Computed values

Mo2AsP (Pmm2), 1 + 1 superlattice; SCAN; formation energy: -0.5 eV/atom
trigonal CdAgScP$_2$ (P3m1); PET-OMat-S (machine-learned potential); volume: 20 Å³/atom
Ta2Zr2In2AlGa (P4mm), 2 + 2 superlattice; DFT-HSE06 (remark: doubtful: differences from other cells or methods may come from unequal k-meshes, smearings or other settings); density of states within about 0.4 eV of the Fermi level: 0.356 states/eV per atom
monoclinic ordered Zr$_{0.5}$Ti$_{0.5}$Si$_2$ (C2/m), superlattice period 2 + 2; PET-OMat-S (machine-learned potential); volume: 16 Å³/atom
Ni3Bi (Pm-3m); DFT-HSE06 (remark: doubtful: it includes the strain energy of another functional's geometry); formation energy: 0.1 eV/atom
MoMnFeGa (F-43m); DFT-r2SCAN; computed band gap: 0.0 eV
NdSF (P4/nmm); DFT-PBEsol; net magnetic moment: 1.0 μB/atom
Mn2FeGe3 (Cmmm); DFT-PBEsol; formation energy: -0.2 eV/atom
Rb2MnBr4 (I4/mmm); DFT-PBEsol (remark: not the ground state); lattice constant a: 5.279 Å; lattice constant c: 16.76 Å; density: 3.879 g/cm³; mean distance to the nearest neighbour: 2.855 Å; mean distance from Br to its nearest neighbour: 2.638 Å
monoclinic AlSnGaNi$_2$ (P2/m), superlattice period 1 + 1; HSE12s; computed band gap: 0.0 eV
trigonal Ag$_2$AuPt (P-3m1), superlattice period 3 + 3; DFT-r2SCAN; density of states within about 0.4 eV of the Fermi level: 0.337 states/eV per atom
tetragonal ZnMgSr$_2$P$_2$F$_2$ (P-4m2), superlattice period 1 + 1; PET-MAD-S 1.6+D3(BJ) (machine-learned potential); elastic Debye temperature: 382.6 K
tetragonal Al$_2$Y$_3$Cd (P4/mmm); DFT-PBEsol; volume: 23 Å³/atom
Ba3STeSe (P2/c), superlattice with 2/2 periodicity; DFT-PBEsol; computed band gap: 1.5 eV
monoclinic Al$_2$Pd$_2$Ca$_2$SiGe (Pm), superlattice period 2 + 2; DFT-PBEsol; density of states within about 0.4 eV of the Fermi level: 0.435 states/eV per atom
ZnPbSe$_2$, 2D form; DFT (LDA) (remark: doubtful); ionization energy: 3.5 eV
trigonal Ag$_2$KFrTe$_2$ (P-3m1); DFT-r2SCAN; formation energy: -0.8 eV/atom
tetragonal Rh$_2$Ca$_2$SiGeN$_2$ (P4mm), superlattice period 1 + 1; DFT (LDA); density of states within about 0.4 eV of the Fermi level: 0.211 states/eV per atom
monoclinic CrMnWReTa$_4$ (Pm), superlattice period 2 + 2; DFT-r2SCAN; formation energy: -0.1 eV/atom
trigonal CdMnSe$_2$ (P-3m1), superlattice period 1 + 1; TASK; net magnetic moment: 1.2 μB/atom
orthorhombic Co$_4$NbTi (Pmma), superlattice period 2 + 2; vdW-DF-cx; net magnetic moment: 0.2 μB/atom
tetragonal FeNb$_2$ (I4/mcm); DFT-PBEsol; volume: 15 Å³/atom
HfScNb2 (Cmm2); PET-OMat-S (machine-learned potential); formation energy: 0.1 eV/atom
FeCo2Ni2 (P4/m), 1 + 1 superlattice; MEAM (force field); shear modulus (Hill average): 86.04 GPa; Young's modulus (Hill average): 226.5 GPa; Poisson's ratio (Hill average): 0.316; longitudinal speed of sound in a polycrystal: 6.093 km/s; transverse speed of sound in a polycrystal: 3.159 km/s; elastic Debye temperature: 470.3 K
hexagonal Ga$_2$Pu (P6/mmm); DFT-r2SCAN; volume: 20 Å³/atom
gallium monoselenide, 2D form, bilayer, 180° twist, Se above subsurface Se; rev-vdW-DF2; ionization energy: 5.6 eV
orthorhombic Zn$_2$Ru$_2$Y$_4$BC (Pmma), superlattice period 2 + 2; DFT-PBEsol; density of states within about 0.4 eV of the Fermi level: 0.474 states/eV per atom
orthorhombic PbSnRh$_{10}$ (Cmmm), superlattice period 1 + 1; BEEF-vdW; density of states within about 0.4 eV of the Fermi level: 1.275 states/eV per atom
monoclinic MoVHf$_8$ (P2/m), superlattice period 1 + 1; MACE-MPA-0 (machine-learned potential); volume: 21 Å³/atom
Zn4S2SeTe (P-4m2); DFT-r2SCAN; formation energy: -0.8 eV/atom
monoclinic AuO (C2/m); rev-vdW-DF2; volume: 16 Å³/atom
orthorhombic Mn$_4$TiTaB$_2$ (Amm2), superlattice period 1 + 1; DFT (LDA); net magnetic moment: 0.0 μB/atom